DFT results

| Compound | Space group | Case | Functional | Remark | Result |
|---|---|---|---|---|---|
| Hf2TaMn3 | P-3m1 | double counting: fixed, bands: r2scan, kelvin: 600 | r²SCAN+DMFT at 600 K with a fixed double counting, paramagnetic, with an assumed rate for phonons | with mostly assumed scattering | ρ_DMFT(600 K) 24 uOhm cm; Seebeck coefficient S of the paramagnetic phase at T = 600 K from DMFT -1 μV/K |
| Mn3Co4Ga | I4/mmm | - | r²SCAN+DMFT at 600 K with a fixed double counting, paramagnetic, with an assumed rate for phonons | - | ρ_DMFT(600 K) 153 uOhm cm; thermoelectric power calculated within DMFT at 600 K 14.4 μV/K |
| Fe5Al6 | I4/mmm | double counting: fixed, bands: r2scan, kelvin: 600 | r²SCAN+DMFT at 600 K with a fixed double counting, paramagnetic, with an assumed rate for phonons | with mostly assumed scattering | ρ_DMFT(600 K) 60 uOhm cm |
| Dy2Fe15Co2C | C2/m | - | r²SCAN+DMFT at 600 K with a fixed double counting, paramagnetic, with an assumed rate for phonons | - | ρ_DMFT(600 K) 96 uOhm cm |
| Fe7Co4Ga | P-1 | - | r²SCAN+DMFT at 600 K with a fixed double counting, paramagnetic, with an assumed rate for phonons | - | ρ_DMFT(600 K) 91 uOhm cm; Seebeck coefficient S of the paramagnetic phase at T = 600 K from DMFT -3 μV/K |
| Gd4Co3Ga16 | P4/mmm | - | r²SCAN+DMFT at 600 K with a fixed double counting, paramagnetic, with an assumed rate for phonons | with mostly assumed scattering | ρ_DMFT(600 K) 88 uOhm cm; thermoelectric power calculated within DMFT at 600 K -16.8 μV/K |
| Mn3Co20B6 | Fm-3m | - | r²SCAN+DMFT at 600 K with a fixed double counting, paramagnetic, with an assumed rate for phonons | - | ρ_DMFT(600 K) 90 uOhm cm; Seebeck coefficient S of the paramagnetic phase at T = 600 K from DMFT -1 μV/K |
| TbV2Fe10 | Immm | - | r²SCAN+DMFT at 600 K with a fixed double counting, paramagnetic, with an assumed rate for phonons | - | ρ_DMFT(600 K) 93 uOhm cm |
| Fe4Co3 | R-3m | - | r²SCAN+DMFT at 600 K with a fixed double counting, paramagnetic, with an assumed rate for phonons | - | ρ_DMFT(600 K) 58.6 uOhm cm; Seebeck coefficient S of the paramagnetic phase at T = 600 K from DMFT 0.0 μV/K |
| FeCo4Ga | C2/m | - | r²SCAN+DMFT at 600 K with a fixed double counting, paramagnetic, with an assumed rate for phonons | - | ρ_DMFT(600 K) 105 uOhm cm; Seebeck coefficient S of the paramagnetic phase at T = 600 K from DMFT -5 μV/K |
| HfCoGe | Pnma | - | r²SCAN+DMFT at 600 K with a fixed double counting, paramagnetic, with an assumed rate for phonons | with mostly assumed scattering | ρ_DMFT(600 K) 123 uOhm cm; thermoelectric power calculated within DMFT at 600 K 8.4 μV/K |
| Fe7Ni5 | P4/mmm | double counting: fixed, bands: r2scan, kelvin: 600 | r²SCAN+DMFT at 600 K with a fixed double counting, paramagnetic, with an assumed rate for phonons | - | ρ_DMFT(600 K) 75 uOhm cm; Seebeck coefficient S of the paramagnetic phase at T = 600 K from DMFT -3 μV/K |
| Mg3Ni2Zn | Fd-3m | - | r²SCAN+DMFT at 600 K with a fixed double counting, paramagnetic, with an assumed rate for phonons | with mostly assumed scattering | ρ_DMFT(600 K) 27 uOhm cm; thermoelectric power calculated within DMFT at 600 K -14.7 μV/K |
| Fe5Sn | P-3m1 | - | r²SCAN+DMFT at 600 K with a fixed double counting, paramagnetic, with an assumed rate for phonons | - | ρ_DMFT(600 K) 138 uOhm cm; Seebeck coefficient S of the paramagnetic phase at T = 600 K from DMFT -1 μV/K |
| full-Heusler Ni2MnGe | - | - | r²SCAN+DMFT at 600 K with a fixed double counting, paramagnetic, with an assumed rate for phonons | - | ρ_DMFT(600 K) 89 uOhm cm; thermoelectric power calculated within DMFT at 600 K 15.7 μV/K |
| ZrFeSi | Pnma | - | r²SCAN+DMFT at 600 K with a fixed double counting, paramagnetic, with an assumed rate for phonons | - | ρ_DMFT(600 K) 140 uOhm cm |